DFT results

Compound; Symmetry; System; Theory; Remark; Result
exchange reaction C6H8O7 + [WO3(OH)]⁻ ⇌ H2O + [WO2(C6H6O7)(OH)]⁻ in aq. solution; -; ligand, in any protonation state: citrate; ωB97M-V/SMD//B3LYP-D4 with 12 explicit outer waters; not checked against measurements, and ωB97M-V/SMD's mean absolute error on binding constants is 1.8 log units; "log K value for the reaction at 25 °C 9.3; standard molar Gibbs energy of reaction at 25 °C -52.8 kJ/mol"
baddeleyite-type hafnium oxide; -; point defect Mo_i, charge +3, spin 1/2, about C1 symmetry, nucleus: Hf with 7 O at 2.06 to 2.21 Å, 2.89 Å from the atom with the most spin; hybrid DFT (HSE06); "hardly checked against measurements for such a metal; the isotropic part lacks core polarization"; "Hf-177 isotropic HFCC -7.96 MHz; axial part (A∥ − A_iso)/2 of the ¹⁷⁷Hf hyperfine tensor 2.06 MHz"
WOI4 on Si-terminated tetragonal WSi2(112); -; -; RPBE//rev-vdW-DF2; "the same calculation in rev-vdW-DF2 missed its lab check on binding energies; the surface itself rearranges; some starts fell apart, so it may be short-lived"; "ΔG of adsorption at 200 °C and a pressure of 10 Pa, harmonic adsorbate model -0.41 eV; ΔG of adsorption at 300 °C and a pressure of 10 Pa, harmonic adsorbate model -0.12 eV; ΔG of adsorption at 400 °C and a pressure of 10 Pa, harmonic adsorbate model 0.17 eV"
Au; Fm-3m; jump of one solute Ru atom into a neighboring Au vacancy, 2.92 Å jump with fractional vector 0, 0.5, 0.5; DFT (PBEsol); "not checked against measurements; sensitive to the k-points; not relaxed in its magnetic state; may depend on the cell's size"; saddle-point energy relative to the initial state 1.34 eV
Cl substituting for Al at the coincidence interface of Al3Sc(111) with two sheets of graphene; -; one solute per 0.87 nm² of interface, 3:16 surface-cell match, rotation angle 30°, graphene under 1.8% and 1.8% in-plane strain; r2SCAN+rVV10; "not checked against measurements; an idealized interface, with no sites tried inside the graphene"; free-surface segregation energy from a substitutional site in bulk Al3Sc (negative if bound), solute on the Al3Sc fracture surface -3.24 eV
the gas-phase dissociation Se(NH2) → Se + NH2; -; -; ωB97M-V//ωB97X-D3(BJ); not checked against measurements; energy required to break the bond at T = 0 K 2.75 eV
β-silicon nitride; -; Si vacancy, -4 charge state, 1 × 10²⁰ defects per cm³, at 300 K within the relaxation time approximation, excluding scattering by free carriers; HSE06 (partly with r2SCAN force constants) + T-matrix and Boltzmann transport; "the same calculation in r2SCAN missed its lab check on dopants that give free carriers; the defect's scattering is probably a little low; this method makes the pure crystal's conductivity far too high; a lower structure may have been missed; this charge state may not be the stable one"; "50% accumulation frequency of the lattice thermal conductivity 2.7 THz; phonon mean free path at 50% cumulative thermal conductivity 410 nm"
reaction Rh(hfac)(CO)2* + O* → Rh(hfac)(CO)* + CO2* on Rh(111); -; hfac: hexafluoroacetylacetonate; harmonic transition-state theory on RPBE//rev-vdW-DF2; "the saddle is only one stage's, and another may be higher; DFT didn't follow the whole path"; "log10 k_fwd (s⁻¹ per site, unit coverages) at 200 °C -2.2; log10 k_fwd (s⁻¹ per site, unit coverages) at 300 °C 0.4; log10 k_fwd (s⁻¹ per site, unit coverages) at 400 °C 2.3; log10 of the reverse rate coefficient in s⁻¹ per surface site at 300 °C, for unit coverages of the reacting species 0.1"
gaseous SbH(NHMe)2; -; name: hydridobis(methylamido)antimony; ωB97M-V//ωB97X-D3(BJ); not checked against measurements; "vertical ionization potential 8.29 eV; adiabatic ionization energy 7.72 eV"
IrCl(CO)3 adsorbed on the Ir(111) surface; -; -; rev-vdW-DF2; this method missed its lab check; "adsorption energy E_ads (negative = bound) -3.33 eV; formation energy with Ir(s), CH4(g), H2O(g), HCl(g) and H2(g) as reference species 2.99 eV"
RuAl; Pm-3m; large monolayer island on the Al-ended (100) surface, unreconstructed, Wulff shape at 0 K from the step along [010] and the step along [011]; RPBE on rescaled PBEsol geometries; the same calculation in r2SCAN+rVV10 missed its lab check; "island shape anisotropy (largest width over smallest width) 1.13; L_step/L_total for island edges along [010] 38 %; L_step/L_total for island edges along [011] 62 %"
single O atom adsorbed on the bare (001) surface of W2N in the tetragonal β-Mo2N structure; -; -; RPBE; "the same calculation in r2SCAN+rVV10 missed its lab check on barriers; the surface is metastable, as it has a lower form"; "adatom migration barrier for hopping in the most favorable direction 0.682 eV; adatom migration barrier for hopping in the second most favourable direction 0.687 eV"
Pt5AgSi; P4/mmm; -; r2SCAN + spin-orbit coupling; not checked against measurements; "ρ₀λ product along a (constant mean free path approximation) 10.4 ×10⁻¹⁶ Ω m²; c-axis ρ₀λ figure of merit in the constant-mean-free-path approximation 14.1 ×10⁻¹⁶ Ω m²; direction-averaged ρ₀λ product (constant mean free path approximation) 11.4 ×10⁻¹⁶ Ω m²"
SiH2N(C(CH3)(NCH(CH3)2))(CH(CH3)2) on the silicon-terminated face of (111)-oriented CoSi2; -; -; optB88-vdW//rev-vdW-DF2; the same calculation in rev-vdW-DF2 missed its lab check; reaction energy of formation from gaseous CH4, NH3, SiH4 and H2 4.27 eV
wurtzite AlN alloyed with Lu at 8.33% of the cation sites; -; (0001) thin film, +2% epitaxial strain, one Al44Lu4N48 SQS supercell, lowest unconstrained path found for ferroelectric switching of 48 f.u.; r2SCAN+rVV10; not checked against measurements; energy barrier for polarization reversal 71.3 meV per formula unit
cubic tantalum carbide (TaC); #225; γ-line for a rigid shift of 1/2[1-10] on the (110) plane, normal strain of −3% across the plane (negative = compressive), σ⊥ held at the resulting value and its work included; DFT (r2SCAN); -; modulus of the Burgers vector for this slip 3.155 angstrom
InGaZnO4 in the amorphous state; -; "Ga atom (neighbours O at 1.91, 1.95, 2.06 and 2.06 Å; H at 1.57 Å; nearest metal Ga at 2.94 Å; 1.57 Å from the defect) at an O vacancy holding one H (charge +1; as H on metal; the missing O was bonded to 2 Ga and 1 Zn; nearest metals Ga at 1.9 Å, Zn at 2.4 Å, Ga at 2.9 Å, Ga at 3.0 Å and In at 3.5 Å)"; DFT (r2SCAN); "not checked against measurements; a learned potential made the glass; without the cell's charged background, about 0.2 eV higher per unit of positive charge; with the core hole its sign may differ"; "Ga 1s binding energy shift without final-state effects, relative to the Ga average in the defect-free film -0.18 eV; ΔEB(Ga 1s, initial state) with respect to the same site in the defect-free cell -0.07 eV"
Mn in place of one Ta atom in the top plane of the Ta(110) surface; -; -; rev-vdW-DF2; a lower magnetic state may have been missed; "perpendicular height of manganese measured from the outermost atoms of the clean surface -0.30 angstrom; deviation of the manganese atom from the regular lattice position 0.30 angstrom; shortest d(Mn–Ta) 2.50 angstrom; q_Bader(Mn) -0.55 e; maximum atomic displacement d_max in the host 0.15 angstrom"
Cl solute at the CSL-matched Cu(111)‖Ru(0001) interface; -; 1 solute per 0.72 nm², 13:12 surface unit cell match, twist angle 16.1°, Ru strain -2.7% and -2.7%; DFT (r2SCAN); "not checked against measurements; an idealized interface, with no sites tried inside the Ru; the conductor would break within itself first"; free-surface segregation energy of a solute from a substitutional site in bulk Cu to the Cu fracture surface (negative if bound) -3.81 eV
the reaction Mo(CO)4* → Mo(CO)3* + CO* on Mo(110); -; -; optB88-vdW//rev-vdW-DF2; this method puts whole depositions too far uphill; reaction energy with each species adsorbed separately -0.33 eV
a-SiC:H with 42 at.% H (modeled as Si40C44H60); -; reaction Si-CH3 + HF → Si-F + CH4 of one molecule with one Si-CH3 bond, at a representative 1.88 Å Si–C bond, with the attacked Si coordinated by 4 C, and the leaving C by 3 H and 1 Si at 106°, 108° and 120° to that bond; transition-state theory on r2SCAN+rVV10; "not checked against measurements; the glass is a bond-switching model; may be several orders of magnitude too high; no tunnelling or back reaction"; "log10 of the rate constant in s⁻¹ from the pre-reaction complex at 25 °C -20.2; log10 of the reaction rate per bond in s⁻¹ at 25 °C, in equilibrium with the gas at 1 bar -21.5"
gas-phase CH4 activation by PtCl2(CO)2 through oxidative addition to yield PtH(CH3)Cl2(CO)2; -; -; r2SCAN-D4//ωB97X-D3(BJ); the same calculation in ωB97M-V missed its lab check on activation energies; enthalpy of the singlet transition state relative to the separated reactants at 298 K 212.9 kJ/mol
amorphous indium gallium zinc oxide (In:Ga:Zn = 4:2:3 in atomic ratio) with interstitial hydrogen; -; simulation cell of 168 atoms, sample ID 2, Fermi level at the conduction band bottom, energies vs. ½H2; DD-PBE0; "a learned potential made the glass; the activation energy is too high, to judge by measurements"; ΔEf(min) + ΔEm(long-range) for charge state +1 0.44 eV
(11-20) 4H-SiC with a nitrided SiO2 dielectric; -; "O atom (bonded to 2 Si at 1.61 to 1.63 Å with an angle of 156°; 5.4 Å into the amorphous SiO2 from the interface) in a stack"; r2SCAN ΔSCF on HSE06 geometries; "atoms' shifts narrowly missed their lab check; one small model of the interface"; EB − ⟨EB⟩ for O 1s (average taken inside the amorphous SiO2) 0.16 eV
atomic F adsorbed on fluorinated α-Al2O3(0001), with 15.3 bridging F per nm²; -; adsorbate surface density 0.73 × 10¹⁸ m⁻²; r2SCAN+rVV10; "the gap nearly closes, so it's sensitive to the cell and method; a bond of the surface opens"; "Bader net charge on the adsorbed molecule or its fragments -0.86 e; ΔE_vac on adsorption -0.03 eV; absolute Hirshfeld spin moment of the adsorbate 0.00 Bohr magnetons"
zinc-blende boron phosphide; -; point defect Al_B, defect charge q = 0, n_def = 1 × 10^20 cm^-3, T = 300 K, RTA solution; HSE06 (partly with r2SCAN force constants) + T-matrix and Boltzmann transport; the same calculation in r2SCAN missed its lab check; "50% accumulation frequency of the lattice thermal conductivity 3.6 THz; phonon mean free path at 50% cumulative thermal conductivity 930 nm"
In-Zn-O in the amorphous phase (In:Zn at. ratio 5:1); -; "10 O atoms (those within 4 Å of the defect) at an O vacancy (charge +2; the missing O was bonded to 3 In; nearest metals In at 2.0 Å, In at 2.3 Å, In at 2.7 Å, In at 3.2 Å and In at 3.3 Å)"; DFT (r2SCAN); "not checked against measurements; a learned potential made the glass; without the cell's charged background, about 0.2 eV higher per unit of positive charge"; average initial-state O 1s core-level binding energy shift relative to the same atoms in the defect-free structure 0.31 eV
K adsorbed on free-standing single-layer h-BN; -; -; hybrid DFT (HSE06); "the electrons may not be bound; the conduction band edge is a weakly bound state; such values missed their lab check"; (+/0) CTL below the CBM 2.44 eV
O2 on α-quartz SiO2(0001) with 9.7 geminal silanols per nm²; -; not dissociated, surface concentration 0.70E14 cm-2; RPBE-D3//r2SCAN+rVV10; the same calculation in r2SCAN+rVV10 missed its lab check; adsorption energy (negative if bound) -0.09 eV
amorphous multicomponent oxide with In, Ga and Zn cations in a mole ratio of 1:3:6; -; "O atom (bonded to 1 In and 3 Zn; 3.09 Å from the defect) at an O vacancy (charge 0; the missing O was bonded to 1 Ga and 3 Zn; nearest metals Zn at 1.4 Å, Zn at 1.6 Å, Zn at 2.0 Å, Ga at 2.5 Å and Zn at 2.9 Å)"; DFT (r2SCAN); "such values missed their lab check; a learned potential made the glass"; "¹⁷O quadrupolar coupling constant C_Q 2.02 MHz; asymmetry ηQ of the quadrupole coupling tensor 0.82"
pair of neutral Br and Sb atoms in vacuum; -; lowest electronic state found, relative to the separated-atom limit; scalar-relativistic ωB97M-V; not checked against measurements; "pair potential V(r) at r = 0.3 Å 10566.6 eV; pair potential V(r) at r = 0.35 Å 7193.8 eV; pair potential V(r) at r = 0.4 Å 5059.6 eV; pair potential V(r) at r = 0.45 Å 3563.8 eV; pair potential V(r) at r = 0.5 Å 2589.1 eV; pair potential V(r) at r = 0.6 Å 1476.9 eV"
monoclinic pentascandium octachloride (Sc5Cl8); #12; -; optB88-vdW//rev-vdW-DF2; "has imaginary modes; open d shells are described poorly without a U; only collinear orders in a small cell were searched"; "net moment m per formula unit 0.38 Bohr magnetons; maximum local moment m_max 0.28 Bohr magnetons"